Relaxed structures from a DFT study of the etch step *RuF3 + *F → RuF4(g) (the Ru is an adatom, and takes F from the terrace) on RuAl(110) with 1.0 F per nm² on its terrace

They can include metastable forms and reference structures, such as a clean host or a free molecule. Learned potentials proposed many of the starting structures, and made any amorphous part.

A slab (Al32F4Ru33), relaxed in r2SCAN+rVV10 with the first 32 atoms held:
69
Lattice="11.9071 0 0 -5.9535 8.4196 0 0 0 22.5" pbc="T T F"
Al 1.488 0 6
Al 4.465 0 6
Al 7.442 0 6
Al 10.419 0 6
Ru 0 2.105 6
Ru 2.977 2.105 6
Ru 5.954 2.105 6
Ru 8.93 2.105 6
Al -1.488 4.21 6
Al 1.488 4.21 6
Al 4.465 4.21 6
Al 7.442 4.21 6
Ru -2.977 6.315 6
Ru 0 6.315 6
Ru 2.977 6.315 6
Ru 5.954 6.315 6
Ru 0 0 8.105
Ru 2.977 0 8.105
Ru 5.954 0 8.105
Ru 8.93 0 8.105
Al -1.488 2.105 8.105
Al 1.488 2.105 8.105
Al 4.465 2.105 8.105
Al 7.442 2.105 8.105
Ru -2.977 4.21 8.105
Ru 0 4.21 8.105
Ru 2.977 4.21 8.105
Ru 5.954 4.21 8.105
Al -4.465 6.315 8.105
Al -1.488 6.315 8.105
Al 1.488 6.315 8.105
Al 4.465 6.315 8.105
Al -1.539 4.2 10.138
Al 1.48 4.197 10.14
Al 4.526 4.219 10.142
Ru 0.011 2.113 10.236
Ru 5.946 2.091 10.209
Ru 8.923 2.091 10.183
Al 7.443 4.204 10.188
Ru -2.98 6.31 10.177
Ru 0.018 6.292 10.24
Ru 2.956 6.299 10.247
Ru 5.957 6.33 10.182
Al -4.45 8.412 10.197
Al -1.497 8.402 10.151
Al 1.476 8.415 10.195
Al 4.462 8.419 10.168
Ru 2.981 2.122 10.301
Ru 5.852 0.011 12.243
Ru 2.939 4.279 12.241
Ru 8.962 0.081 12.261
Al -1.477 2.129 12.28
Al 7.422 2.126 12.283
Al 4.5 2.331 12.341
Ru 0.009 4.202 12.259
Ru 8.919 4.186 12.284
Ru 6.004 4.298 12.286
Al -1.499 6.221 12.253
Al -4.403 6.345 12.281
Al 4.446 6.314 12.286
Ru -2.884 8.335 12.269
Ru 5.912 8.348 12.261
Al 1.465 1.935 12.416
Al 1.453 6.516 12.456
F 4.324 1.277 13.738
Ru 1.517 4.241 14.093
F 1.553 2.176 14.189
F 1.475 6.294 14.249
F 1.517 4.185 15.958

A slab (Al32F4Ru33), relaxed in r2SCAN+rVV10 with the first 32 atoms held:
69
Lattice="11.9071 0 0 -5.9535 8.4196 0 0 0 22.5" pbc="T T F"
Al 1.488 0 6
Al 4.465 0 6
Al 7.442 0 6
Al 10.419 0 6
Ru 0 2.105 6
Ru 2.977 2.105 6
Ru 5.954 2.105 6
Ru 8.93 2.105 6
Al -1.488 4.21 6
Al 1.488 4.21 6
Al 4.465 4.21 6
Al 7.442 4.21 6
Ru -2.977 6.315 6
Ru 0 6.315 6
Ru 2.977 6.315 6
Ru 5.954 6.315 6
Ru 0 0 8.105
Ru 2.977 0 8.105
Ru 5.954 0 8.105
Ru 8.93 0 8.105
Al -1.488 2.105 8.105
Al 1.488 2.105 8.105
Al 4.465 2.105 8.105
Al 7.442 2.105 8.105
Ru -2.977 4.21 8.105
Ru 0 4.21 8.105
Ru 2.977 4.21 8.105
Ru 5.954 4.21 8.105
Al -4.465 6.315 8.105
Al -1.488 6.315 8.105
Al 1.488 6.315 8.105
Al 4.465 6.315 8.105
Al 7.46 0.008 10.146
Al 1.389 4.191 10.07
Al 4.535 4.235 10.136
Al 1.498 0.009 10.186
Ru -0.003 2.086 10.187
Ru 8.936 2.1 10.179
Al -1.499 4.207 10.189
Al 7.461 4.217 10.191
Ru -2.966 6.319 10.191
Ru 5.972 6.323 10.195
Al -1.497 8.412 10.163
Al 4.473 8.41 10.185
Ru 3.016 2.136 10.264
Ru 5.94 2.115 10.254
Ru 0.01 6.328 10.271
Ru 2.941 6.275 10.319
Ru 2.891 4.183 12.097
Ru 5.998 0.079 12.201
Ru 8.897 0.07 12.247
Ru 0.034 4.126 12.219
Ru 0.021 0.027 12.293
Al 1.487 2.039 12.294
Al -1.49 2.111 12.275
Al 7.475 2.193 12.268
Ru -2.955 4.236 12.286
Ru 5.903 4.284 12.32
Al -4.452 6.312 12.294
Al 4.548 6.42 12.292
Ru -2.943 8.387 12.268
Al -1.464 6.31 12.357
Al 4.468 2.052 12.497
Al 1.477 6.338 12.606
F -0.079 6.141 13.699
Ru 3.862 4.655 14.059
F 2.512 6.369 14.112
F 4.81 2.781 14.151
F 3.432 4.529 15.873

A slab (Al32F4Ru33), relaxed in r2SCAN+rVV10 with the first 32 atoms held:
69
Lattice="11.9071 0 0 -5.9535 8.4196 0 0 0 22.5" pbc="T T F"
Al 1.488 0 6
Al 4.465 0 6
Al 7.442 0 6
Al 10.419 0 6
Ru 0 2.105 6
Ru 2.977 2.105 6
Ru 5.954 2.105 6
Ru 8.93 2.105 6
Al -1.488 4.21 6
Al 1.488 4.21 6
Al 4.465 4.21 6
Al 7.442 4.21 6
Ru -2.977 6.315 6
Ru 0 6.315 6
Ru 2.977 6.315 6
Ru 5.954 6.315 6
Ru 0 0 8.105
Ru 2.977 0 8.105
Ru 5.954 0 8.105
Ru 8.93 0 8.105
Al -1.488 2.105 8.105
Al 1.488 2.105 8.105
Al 4.465 2.105 8.105
Al 7.442 2.105 8.105
Ru -2.977 4.21 8.105
Ru 0 4.21 8.105
Ru 2.977 4.21 8.105
Ru 5.954 4.21 8.105
Al -4.465 6.315 8.105
Al -1.488 6.315 8.105
Al 1.488 6.315 8.105
Al 4.465 6.315 8.105
Al 1.449 4.203 10.116
Al 1.496 0.005 10.186
Al 4.469 0 10.161
Al 7.445 0.018 10.171
Al 10.421 0.006 10.187
Ru 0.004 2.1 10.195
Ru 2.988 2.118 10.19
Ru 5.948 2.125 10.204
Ru 8.931 2.108 10.189
Al -1.498 4.21 10.184
Al 4.496 4.238 10.194
Al 7.437 4.223 10.215
Ru -2.966 6.317 10.191
Ru 5.972 6.32 10.189
Ru 0.008 6.321 10.263
Ru 2.942 6.297 10.286
Ru 5.947 0.082 12.227
Al 4.446 2.087 12.249
Ru 0.044 4.092 12.225
Al 4.55 6.434 12.221
Ru 0.029 0.046 12.286
Ru 8.888 0.069 12.259
Al 1.539 2.031 12.294
Al 10.396 2.093 12.286
Al 7.43 2.166 12.268
Ru -2.957 4.217 12.283
Ru 2.928 4.165 12.273
Al -4.449 6.307 12.277
Al -1.471 6.263 12.346
Ru -2.928 8.372 12.259
Ru 5.892 4.261 12.405
Al 1.447 6.308 12.52
F -0.119 6.373 13.67
F 2.445 6.574 14.007
Ru 3.978 4.956 14.124
F 5.387 3.605 14.432
F 3.649 5.216 15.948

A slab (Al32F4Ru33, net moment 0.8 μB), relaxed in r2SCAN+rVV10 with the first 32 atoms held:
69
Lattice="11.9071 0 0 -5.9535 8.4196 0 0 0 22.5" pbc="T T F"
Al 1.488 0 6
Al 4.465 0 6
Al 7.442 0 6
Al 10.419 0 6
Ru 0 2.105 6
Ru 2.977 2.105 6
Ru 5.954 2.105 6
Ru 8.93 2.105 6
Al -1.488 4.21 6
Al 1.488 4.21 6
Al 4.465 4.21 6
Al 7.442 4.21 6
Ru -2.977 6.315 6
Ru 0 6.315 6
Ru 2.977 6.315 6
Ru 5.954 6.315 6
Ru 0 0 8.105
Ru 2.977 0 8.105
Ru 5.954 0 8.105
Ru 8.93 0 8.105
Al -1.488 2.105 8.105
Al 1.488 2.105 8.105
Al 4.465 2.105 8.105
Al 7.442 2.105 8.105
Ru -2.977 4.21 8.105
Ru 0 4.21 8.105
Ru 2.977 4.21 8.105
Ru 5.954 4.21 8.105
Al -4.465 6.315 8.105
Al -1.488 6.315 8.105
Al 1.488 6.315 8.105
Al 4.465 6.315 8.105
Al -1.539 4.2 10.139
Al 1.478 4.197 10.139
Al 4.527 4.219 10.141
Al -1.496 8.403 10.149
Al 10.416 -0.001 10.165
Ru 0.011 2.114 10.238
Ru 5.946 2.09 10.212
Ru 8.922 2.092 10.185
Al 7.444 4.205 10.188
Ru -2.979 6.312 10.179
Ru 0.018 6.293 10.243
Ru 5.957 6.329 10.182
Al -4.451 8.413 10.196
Al 1.476 8.415 10.192
Ru 2.98 2.123 10.304
Ru 2.956 6.299 10.25
Ru 5.856 0.013 12.248
Ru 2.941 4.277 12.241
Ru 8.96 0.081 12.26
Al -1.477 2.13 12.282
Al 7.423 2.13 12.285
Al 4.5 2.328 12.342
Ru 0.007 4.202 12.26
Ru 8.92 4.188 12.286
Ru 6.002 4.297 12.286
Al -1.499 6.222 12.255
Al -4.405 6.342 12.281
Al 4.447 6.313 12.287
Ru -2.886 8.334 12.272
Ru 5.91 8.348 12.263
Al 1.463 1.936 12.416
Al 1.454 6.512 12.457
F 4.325 1.274 13.74
Ru 1.519 4.239 14.093
F 1.557 2.174 14.189
F 1.476 6.293 14.249
F 1.525 4.184 15.958

A slab (Al32F4Ru33, net moment 2.7 μB), relaxed in r2SCAN+rVV10 with the first 32 atoms held:
69
Lattice="11.9071 0 0 -5.9535 8.4196 0 0 0 22.5" pbc="T T F"
Al 1.488 0 6
Al 4.465 0 6
Al 7.442 0 6
Al 10.419 0 6
Ru 0 2.105 6
Ru 2.977 2.105 6
Ru 5.954 2.105 6
Ru 8.93 2.105 6
Al -1.488 4.21 6
Al 1.488 4.21 6
Al 4.465 4.21 6
Al 7.442 4.21 6
Ru -2.977 6.315 6
Ru 0 6.315 6
Ru 2.977 6.315 6
Ru 5.954 6.315 6
Ru 0 0 8.105
Ru 2.977 0 8.105
Ru 5.954 0 8.105
Ru 8.93 0 8.105
Al -1.488 2.105 8.105
Al 1.488 2.105 8.105
Al 4.465 2.105 8.105
Al 7.442 2.105 8.105
Ru -2.977 4.21 8.105
Ru 0 4.21 8.105
Ru 2.977 4.21 8.105
Ru 5.954 4.21 8.105
Al -4.465 6.315 8.105
Al -1.488 6.315 8.105
Al 1.488 6.315 8.105
Al 4.465 6.315 8.105
Al 1.359 4.209 10.075
Al 4.594 4.21 10.074
Al 1.496 0 10.163
Al 4.457 0 10.164
Al 7.45 -0.001 10.164
Al 10.41 -0.001 10.165
Ru 0.007 2.086 10.228
Ru 5.946 2.086 10.228
Ru 8.93 2.103 10.176
Al -1.512 4.209 10.18
Al 7.466 4.21 10.181
Ru -2.977 6.317 10.177
Ru 0.008 6.333 10.228
Ru 5.946 6.333 10.228
Ru 2.977 2.152 10.379
Ru 2.977 6.267 10.377
Ru 2.977 4.21 11.95
Ru -0.028 4.21 12.214
Ru 5.98 4.21 12.213
Ru 0.001 0 12.255
Ru 2.976 0.002 12.25
Ru 5.954 0.003 12.255
Ru 8.929 0.002 12.252
Al 7.469 2.105 12.284
Al 10.391 2.103 12.284
Ru -2.975 4.211 12.3
Al -4.438 6.316 12.284
Al -1.515 6.32 12.283
Al 1.419 2.068 12.562
Al 4.533 2.069 12.565
Al 1.419 6.353 12.558
Al 4.532 6.354 12.56
Ru 2.974 4.212 14.241
F 1.603 2.642 14.291
F 4.346 2.644 14.293
F 1.602 5.78 14.287
F 4.345 5.782 14.288

A slab (Al32F4Ru33, net moment 1.4 μB), relaxed in r2SCAN+rVV10 with the first 32 atoms held:
69
Lattice="11.9071 0 0 -5.9535 8.4196 0 0 0 22.5" pbc="T T F"
Al 1.488 0 6
Al 4.465 0 6
Al 7.442 0 6
Al 10.419 0 6
Ru 0 2.105 6
Ru 2.977 2.105 6
Ru 5.954 2.105 6
Ru 8.93 2.105 6
Al -1.488 4.21 6
Al 1.488 4.21 6
Al 4.465 4.21 6
Al 7.442 4.21 6
Ru -2.977 6.315 6
Ru 0 6.315 6
Ru 2.977 6.315 6
Ru 5.954 6.315 6
Ru 0 0 8.105
Ru 2.977 0 8.105
Ru 5.954 0 8.105
Ru 8.93 0 8.105
Al -1.488 2.105 8.105
Al 1.488 2.105 8.105
Al 4.465 2.105 8.105
Al 7.442 2.105 8.105
Ru -2.977 4.21 8.105
Ru 0 4.21 8.105
Ru 2.977 4.21 8.105
Ru 5.954 4.21 8.105
Al -4.465 6.315 8.105
Al -1.488 6.315 8.105
Al 1.488 6.315 8.105
Al 4.465 6.315 8.105
Al 1.488 0.006 10.171
Al 4.465 0 10.176
Al 10.419 0 10.176
Ru 0.023 2.129 10.236
Ru 2.954 2.128 10.235
Ru 5.957 2.1 10.177
Ru 8.927 2.1 10.176
Al -1.498 4.21 10.162
Al 1.488 4.21 10.209
Al 4.475 4.21 10.161
Al 7.442 4.21 10.213
Ru -2.981 6.319 10.176
Ru 0.022 6.291 10.236
Ru 2.954 6.291 10.235
Ru 5.957 6.319 10.176
Al 1.488 8.413 10.171
Al 4.465 2.053 12.247
Al 10.418 2.053 12.247
Al -1.489 6.367 12.247
Al 4.466 6.368 12.247
Ru 5.976 0.048 12.26
Ru 8.907 0.048 12.26
Al 7.441 2.177 12.284
Ru -2.919 4.21 12.258
Ru 5.895 4.21 12.258
Al 7.442 6.244 12.284
Ru -3 8.372 12.26
Ru 5.977 8.373 12.26
Ru -0.075 4.21 12.388
Ru 3.051 4.21 12.386
Al 1.489 2.05 12.472
Al 1.488 6.371 12.47
F 1.492 2.149 14.305
Ru 1.49 4.214 14.334
F 1.486 6.278 14.304
F -0.481 4.208 14.505
F 3.461 4.219 14.503

A slab (Al32F4Ru33, net moment 0.8 μB), relaxed in r2SCAN+rVV10 with the first 32 atoms held:
69
Lattice="11.9071 0 0 -5.9535 8.4196 0 0 0 22.5" pbc="T T F"
Al 1.488 0 6
Al 4.465 0 6
Al 7.442 0 6
Al 10.419 0 6
Ru 0 2.105 6
Ru 2.977 2.105 6
Ru 5.954 2.105 6
Ru 8.93 2.105 6
Al -1.488 4.21 6
Al 1.488 4.21 6
Al 4.465 4.21 6
Al 7.442 4.21 6
Ru -2.977 6.315 6
Ru 0 6.315 6
Ru 2.977 6.315 6
Ru 5.954 6.315 6
Ru 0 0 8.105
Ru 2.977 0 8.105
Ru 5.954 0 8.105
Ru 8.93 0 8.105
Al -1.488 2.105 8.105
Al 1.488 2.105 8.105
Al 4.465 2.105 8.105
Al 7.442 2.105 8.105
Ru -2.977 4.21 8.105
Ru 0 4.21 8.105
Ru 2.977 4.21 8.105
Ru 5.954 4.21 8.105
Al -4.465 6.315 8.105
Al -1.488 6.315 8.105
Al 1.488 6.315 8.105
Al 4.465 6.315 8.105
Al 1.441 0.026 10.141
Al 4.335 4.18 10.107
Al 7.545 4.167 10.09
Al 4.506 0.009 10.159
Al 7.427 0.001 10.158
Ru -0.005 2.115 10.18
Ru 2.984 2.08 10.233
Ru 8.952 2.081 10.177
Al -1.463 4.213 10.2
Al 1.496 4.211 10.209
Ru -0.009 6.313 10.183
Ru 2.994 6.318 10.218
Al 4.471 8.407 10.187
Ru 5.929 2.137 10.254
Ru -3.002 6.357 10.315
Ru 5.979 6.244 10.388
Ru 5.859 4.317 12
Al 7.434 2.205 12.235
Ru -2.997 4.263 12.228
Al 1.493 6.305 12.241
Ru -2.995 8.269 12.204
Ru 0.017 0.056 12.255
Ru 8.847 0.126 12.25
Al 1.518 2.082 12.27
Al -1.487 2.158 12.298
Ru 0.047 4.184 12.3
Ru 0.033 8.387 12.268
Ru 2.993 4.214 12.427
Al -1.388 6.259 12.369
Al 4.448 1.993 12.467
Al 4.315 6.533 12.465
Al 7.372 6.275 12.803
F 5.017 2.463 14.146
Ru 4.925 4.598 14.213
F 4.461 6.568 14.299
F 6.871 5.624 14.413
F 3.054 4.117 14.57
